Task: estimate the PBEsol + dilute-defect thermodynamics result for Si on Ta's site in Ta2Si [I4/mcm] (remark: not checked against measurements).
Answer: E_f^eff (300 °C, stoichiometric) 2.51 eV, E_f^eff (300 °C, 0.2 at.% excess Si) 0.00 eV and E_f^eff (300 °C, 0.2 at.% excess Ta) 5.81 eV

Task: estimate the RPBE + dilute-defect thermodynamics result for the Os self-interstitial in cubic OsAl [Pm-3m] (interstitial void site, not a split interstitial, lowest-energy configuration found) (remark: not checked against measurements; uses lower magnetic states in which it wasn't relaxed).
Answer: E_f^eff (300 °C, stoichiometric) 5.76 eV, E_f^eff (300 °C, 0.2 at.% excess Al) 6.27 eV and E_f^eff (300 °C, 0.2 at.% excess Os) 5.25 eV

Q: What does PBEsol + dilute-defect thermodynamics give for an Al antisite on the Cu site in orthorhombic Cu3Al [Pmmn] (2-fold Wyckoff position with mm2 symmetry, in the setting with a < b) (remark: not checked against measurements)?
A: The E_f^eff (300 °C, stoichiometric) is 0.41 eV, the E_f^eff (300 °C, 0.2 at.% excess Al) is 0.03 eV and the E_f^eff (300 °C, 0.2 at.% excess Cu) is 0.79 eV.

Task: estimate the PBEsol + dilute-defect thermodynamics result for a Ru antisite on the Si site in orthorhombic Ru2Si [Pnma] (remark: not checked against measurements).
Answer: E_f^eff (300 °C, stoichiometric) 1.04 eV, E_f^eff (300 °C, 0.2 at.% excess Ru) 0.00 eV and E_f^eff (300 °C, 0.2 at.% excess Si) 2.08 eV

Task: estimate the r2SCAN + dilute-defect thermodynamics result for a vacancy on the Al sublattice in cubic Al2Lu [Fd-3m] (remark: this method missed its lab check on diffusion in compounds).
Answer: E_f^eff (300 °C, stoichiometric) 1.70 eV, E_f^eff (300 °C, 0.2 at.% excess Al) 2.27 eV and E_f^eff (300 °C, 0.2 at.% excess Lu) 1.13 eV

Task: estimate the PBEsol + dilute-defect thermodynamics result for the Ni self-interstitial in trigonal Ni2Al3 [P-3m1] (interstitial void site, not a split interstitial, lowest-energy configuration found) (remark: not checked against measurements).
Answer: E_f^eff (300 °C, stoichiometric) 0.53 eV, E_f^eff (300 °C, 0.2 at.% excess Al) 0.84 eV and E_f^eff (300 °C, 0.2 at.% excess Ni) 0.00 eV

Task: estimate the PBEsol + dilute-defect thermodynamics result for the Al self-interstitial in cubic Al2Sc [Fd-3m] (two Al atoms sharing one Al site, pair axis roughly ∥ ⟨01-1⟩) (remark: not checked against measurements).
Answer: E_f^eff (300 °C, stoichiometric) 3.77 eV, E_f^eff (300 °C, 0.2 at.% excess Al) 3.29 eV and E_f^eff (300 °C, 0.2 at.% excess Sc) 4.24 eV

Q: What does r2SCAN + dilute-defect thermodynamics give for antisite–interstitial pair (Hf_Al + Al_i) in tetragonal Al3Hf [I4/mmm] (most stable configuration found, D0_22 phase) (remark: not checked against measurements)?
A: The E_f^eff (300 °C, stoichiometric) is 1.93 eV, the E_f^eff (300 °C, 0.2 at.% excess Al) is 3.67 eV and the E_f^eff (300 °C, 0.2 at.% excess Hf) is 1.21 eV.

Q: What does RPBE + dilute-defect thermodynamics give for the Al self-interstitial in orthorhombic ZrAl [Cmcm] (interstitial void site, not a split interstitial, lowest-energy configuration found) (remark: not checked against measurements)?
A: The E_f^eff (300 °C, stoichiometric) is 2.52 eV, the E_f^eff (300 °C, 0.2 at.% excess Al) is 1.91 eV and the E_f^eff (300 °C, 0.2 at.% excess Zr) is 3.12 eV.

Q: What does r2SCAN + dilute-defect thermodynamics give for Al on Mo's site in Mo3Al [Pm-3n] (remark: not checked against measurements)?
A: The E_f^eff (300 °C, stoichiometric) is 1.36 eV, the E_f^eff (300 °C, 0.2 at.% excess Al) is 0.00 eV and the E_f^eff (300 °C, 0.2 at.% excess Mo) is 2.73 eV.

Task: estimate the r2SCAN + dilute-defect thermodynamics result for the Ti self-interstitial in orthorhombic TiSi2 [Fddd] (Ti-Si split interstitial on the Si site, lowest-energy configuration found, axes set so that a < b < c) (remark: not checked against measurements).
Answer: E_f^eff (300 °C, stoichiometric) 3.80 eV, E_f^eff (300 °C, 0.2 at.% excess Si) 5.94 eV and E_f^eff (300 °C, 0.2 at.% excess Ti) 2.24 eV

Q: What does r2SCAN + dilute-defect thermodynamics give for Mo on Al's site paired with interstitial Al in Al8Mo3 [C2/m] (lowest such form found, cell with β = 101°) (remark: not checked against measurements; uses lower magnetic states in which it wasn't relaxed)?
A: The E_f^eff (300 °C, stoichiometric) is 5.67 eV, the E_f^eff (300 °C, 0.2 at.% excess Al) is 7.22 eV and the E_f^eff (300 °C, 0.2 at.% excess Mo) is 4.29 eV.

Q: What does RPBE + dilute-defect thermodynamics give for a Zr antisite on the Al site in tetragonal Al3Zr [I4/mmm] (tI16 Al3Zr-type structure (D0_23), mmm. site, multiplicity 4) (remark: not checked against measurements)?
A: The E_f^eff (300 °C, stoichiometric) is 2.47 eV, the E_f^eff (300 °C, 0.2 at.% excess Al) is 4.32 eV and the E_f^eff (300 °C, 0.2 at.% excess Zr) is 1.04 eV.

Task: estimate the RPBE + dilute-defect thermodynamics result for a vacancy on the Al sublattice in orthorhombic Al2Ti [Cmmm] (site of multiplicity 4 and symmetry m2m, with the a axis shorter than b) (remark: the same calculation in r2SCAN missed its lab check on diffusion in compounds).
Answer: E_f^eff (300 °C, stoichiometric) 2.11 eV, E_f^eff (300 °C, 0.2 at.% excess Al) 2.47 eV and E_f^eff (300 °C, 0.2 at.% excess Ti) 1.75 eV

Task: estimate the RPBE + dilute-defect thermodynamics result for the Al self-interstitial in hexagonal Zr4Al3 [P6/mmm] (Al-Zr dumbbell on the Zr site, approximately along ⟨120⟩) (remark: not checked against measurements).
Answer: E_f^eff (300 °C, stoichiometric) 3.94 eV, E_f^eff (300 °C, 0.2 at.% excess Al) 3.13 eV and E_f^eff (300 °C, 0.2 at.% excess Zr) 4.75 eV

Task: estimate the RPBE + dilute-defect thermodynamics result for interstitial Si in LaSi2 [I41/amd] (in an open site, not as a dumbbell, lowest such form found) (remark: not checked against measurements).
Answer: E_f^eff (300 °C, stoichiometric) 2.28 eV, E_f^eff (300 °C, 0.2 at.% excess La) 3.00 eV and E_f^eff (300 °C, 0.2 at.% excess Si) 1.89 eV

Q: What does RPBE + dilute-defect thermodynamics give for a Nb antisite on the Si site in hexagonal NbSi2 [P6222] (remark: not checked against measurements)?
A: The E_f^eff (300 °C, stoichiometric) is 3.25 eV, the E_f^eff (300 °C, 0.2 at.% excess Nb) is 0.00 eV and the E_f^eff (300 °C, 0.2 at.% excess Si) is 6.35 eV.

Task: estimate the PBEsol + dilute-defect thermodynamics result for a vacancy on the Si sublattice in tetragonal W5Si3 [I4/mcm] (Wyckoff site with multiplicity 8 and point symmetry m.2m) (remark: the same calculation in r2SCAN missed its lab check on diffusion in compounds).
Answer: E_f^eff (300 °C, stoichiometric) 1.67 eV, E_f^eff (300 °C, 0.2 at.% excess Si) 2.62 eV and E_f^eff (300 °C, 0.2 at.% excess W) 1.31 eV

Task: estimate the r2SCAN + dilute-defect thermodynamics result for a vacancy on the Si sublattice in cubic RuSi [Pm-3m] (remark: this method missed its lab check on diffusion in compounds).
Answer: E_f^eff (300 °C, stoichiometric) 0.46 eV, E_f^eff (300 °C, 0.2 at.% excess Ru) 0.01 eV and E_f^eff (300 °C, 0.2 at.% excess Si) 0.90 eV

Task: estimate the RPBE + dilute-defect thermodynamics result for a Si antisite on the vanadium site in hexagonal VSi2 [P6222] (remark: not checked against measurements).
Answer: E_f^eff (300 °C, stoichiometric) 3.21 eV, E_f^eff (300 °C, 0.2 at.% excess Si) 0.33 eV and E_f^eff (300 °C, 0.2 at.% excess V) 5.12 eV

Q: What does r2SCAN + dilute-defect thermodynamics give for a vacancy on the Nb sublattice in tetragonal Al3Nb [I4/mmm] (TiAl3 prototype, Pearson symbol tI8) (remark: this method missed its lab check on diffusion in compounds)?
A: The E_f^eff (300 °C, stoichiometric) is 1.87 eV, the E_f^eff (300 °C, 0.2 at.% excess Al) is 0.00 eV and the E_f^eff (300 °C, 0.2 at.% excess Nb) is 3.26 eV.

Q: What does RPBE + dilute-defect thermodynamics give for a Si antisite on the Mo site in cubic Mo3Si [Pm-3n] (remark: not checked against measurements)?
A: The E_f^eff (300 °C, stoichiometric) is 1.71 eV, the E_f^eff (300 °C, 0.2 at.% excess Mo) is 3.42 eV and the E_f^eff (300 °C, 0.2 at.% excess Si) is 0.00 eV.

Q: What does RPBE + dilute-defect thermodynamics give for antisite–interstitial pair (Si_Ni + Ni_i) in orthorhombic Ni2Si [Pnma] (most stable configuration found) (remark: not checked against measurements)?
A: The E_f^eff (300 °C, stoichiometric) is 3.83 eV, the E_f^eff (300 °C, 0.2 at.% excess Ni) is 4.37 eV and the E_f^eff (300 °C, 0.2 at.% excess Si) is 2.24 eV.

Q: What does r2SCAN + dilute-defect thermodynamics give for antisite–interstitial pair (Al_Ni + Ni_i) in cubic NiAl [Pm-3m] (most stable configuration found) (remark: not checked against measurements)?
A: The E_f^eff (300 °C, stoichiometric) is 5.63 eV, the E_f^eff (300 °C, 0.2 at.% excess Al) is 4.94 eV and the E_f^eff (300 °C, 0.2 at.% excess Ni) is 5.97 eV.